Calculated properties

PBEsol predicts that La8Ga6AlTl (Fmm2) has an atomic volume of 27.4 Å³ per atom.